Simulation summary

reaction Al(CH3)* → Al* + CH3* on Al-terminated Al3Ta(110) precovered with 17.2 Al per nm², 1.4 nm² cell by rev-vdW-DF2 (remark: this method puts whole depositions too far uphill; the surface itself rearranges) → reaction energy (each species adsorbed separately) 0.50 eV
amorphous In-Ga-O with In:Ga = 1:5, Ga atom (bonded to 4 O at 1.81 to 1.87 Å) (the higher in coupling of 2 such), defect-free, quenched sample 6 by r2SCAN meta-GGA (remark: such values missed their lab check; a learned potential made the glass) → quadrupole coupling C_Q of ⁷¹Ga -14.5 MHz, field-gradient asymmetry η 0.57
Mg and Zr co-doped wurtzite AlN (16.7% and 16.7% of cation sites, respectively), (0001) film at 0% biaxial strain, one quasi-random Al32Mg8Zr8N48 cell, uniform polarization reversal through the layered hexagonal structure by DFT (PBEsol) (remark: not checked against measurements) → switching barrier 219.1 meV per formula unit, energy of the reversed state relative to the start, with the dopants left in place -6.1 meV per formula unit, spontaneous polarization (half the charge switched along c) 113.4 μC/cm²
boron diffusion from below toward the θ-CuAl2(001) surface with Al termination, 1.4 B atoms/nm², from its most stable site 2.15 to 5 Å deep to that up to 2.15 Å deep by r2SCAN+rVV10 on rescaled rev-vdW-DF2 geometries (remark: not checked against measurements) → overall barrier (without zero-point energy) 0.67 eV
amorphous In-Ga-Zn oxide (In:Ga:Zn = 3:2:1), O atom (bonded to 4 In at 2.05 to 2.39 Å), defect-free, quenched sample 7 by r2SCAN meta-GGA (remark: such values missed their lab check; a learned potential made the glass) → quadrupole coupling C_Q of ¹⁷O -2.95 MHz, field-gradient asymmetry η 0.44
acid–base equilibrium [Rh(NH3)(H2O)5]³⁺ ⇌ H⁺ + [Rh(NH3)(OH)(H2O)4]²⁺ in aqueous medium by LC-ωPBE-D3(BJ)/SMD//B3LYP-D4 with no outer waters and a literature proton hydration energy (remark: the same calculation in ωB97M-V/SMD missed its lab check; the method's mean absolute error on like measurements is 4.1 log units) → pKa at 25 °C -1.9
reactant complex of the gas-phase oxidative addition TaHCp2 + N2H4 → TaH(NH2)2Cp2, triplet by PBE0-D3(BJ)//ωB97X-D3(BJ) (remark: not checked against measurements; strong spin-orbit coupling is left out) → enthalpy at 298 K relative to the separated reactants -19.3 kJ/mol
amorphous indium gallium zinc oxide with an atomic ratio of In:Ga:Zn = 4:1:1, O atom (bonded to 1 In, 1 Ga and 1 Zn; 3.85 Å from the defect) at an O vacancy (charge +2; the missing O was bonded to 2 In and 1 Ga; nearest metals In at 2.3 Å, Ga at 2.6 Å, In at 2.8 Å, Zn at 3.0 Å and In at 3.8 Å) by LAK on r2SCAN geometries (remark: such values missed their lab check; a learned potential made the glass) → quadrupole coupling C_Q of ¹⁷O 5.04 MHz
atomic Cl on Si-terminated CoSi2(111) with 9.0 Cl per nm² preadsorbed, 1.12 nm² cell by rev-vdW-DF2 (remark: this method missed its lab check on clean surfaces; the surface itself rearranges; the layer rearranges into a higher form than its reference, and a lower one may exist; may include a further rebuilding of the surface) → adsorption energy (negative if bound) -2.41 eV, change in adsorption energy from the clean surface (positive if weaker) 0.82 eV
hydroxylated bixbyite Y2O3(111), with 3.1 bridging OH per nm², etch step HCl(g) → Cl (on 1 Y) + H (on 1 O) (HCl splitting its H-Cl bond, starting over Y and O), 1.94 nm² cell by RPBE//r2SCAN+rVV10 (remark: not checked against measurements) → reaction energy (from the separated reactants to the product) -1.61 eV
cubic Si in Fd-3m, Co dopant on the Si lattice site at the Shockley partial with 90° between its line and Burgers vector, Burgers vector 1/6⟨112⟩, line along ⟨110⟩, glide plane (111), core structure: glide set, with the double-period reconstruction, one defect per 15.4 Å of line by r2SCAN meta-GGA (remark: this method missed its lab check) → binding energy to the dislocation (positive if they attract, Fermi level 0.07 eV above the valence band) 0.53 eV, binding energy to the dislocation (positive if they attract, Fermi level 0.59 eV above the valence band) 0.88 eV
bulk GaAs (F-43m) in which Zr substitutes for 6.25% of the Ga (N_Zr = 1.4×10²¹ cm⁻³), periodic array of neutral dopants, at the undoped r2SCAN lattice, no spin-orbit coupling by TASK on r2SCAN geometries (remark: not checked against measurements) → mean energy of the second-lowest minority-spin Zr d level in the conduction band (above the valence band edge) 4.75 eV, bottom of the second-lowest minority-spin Zr d level in the conduction band (above the valence band edge) 4.06 eV, top of the second-lowest minority-spin Zr d level in the conduction band (above the valence band edge) 5.18 eV, filling of the second-lowest minority-spin Zr d level in the conduction band 0.0 %, share on Zr of the second-lowest minority-spin Zr d level in the conduction band 33 %
CoSi in P213, free-standing 1.75 nm thick (100) film, 32 atomic layers, both faces Co/Si-terminated and cut 0.87 Å above the next Co/Si layer, with 5.2 F atoms/nm² adsorbed in an ordered layer on the top face by RPBE on rescaled r2SCAN geometries (remark: functionals differ widely on its moments) → largest atomic magnetic moment 0.27 μB, lowest atomic magnetic moment (negative if opposed to the largest) -0.02 μB, net sum of the atomic magnetic moments (per 33-atom cell) 1.10 μB
aqueous conversion of [Ru(C2H3O2)2(H2O)4] (octahedral, singlet, ligand bound by 2 carboxyl O) to [Ru(C2H3O2)2(H2O)3] (octahedral, singlet, ligand bound by 3 carboxyl O), balanced by liquid water; ligand, in any protonation state: acetate by ωB97M-V/SMD//B3LYP-D4 with no outer waters (remark: not checked against measurements) → standard Gibbs energy change at 25 °C 8.5 kJ/mol
Sb substituting for Si at the coincidence interface of tetragonal MoSi2(110) with two sheets of graphene, one solute atom per 0.71 nm², matched at 4:13 surface cells, rotated by 13.9°, graphene strained by 2.1% and 1.8% by rev-vdW-DF2 (remark: the same calculation in r2SCAN missed its lab check; an idealized interface, with no sites tried inside the graphene) → Rice-Wang change in the work of separation per solute atom (negative if embrittling) (solute on the MoSi2 fracture surface) -0.71 eV
hexagonal Os in P63/mmc, Re_Os at the (0001) I2 stacking fault by r2SCAN meta-GGA (remark: this method missed its lab check) → change in the fault energy per 1% of sites (estimated for a dilute random solution) 2.7 mJ/m²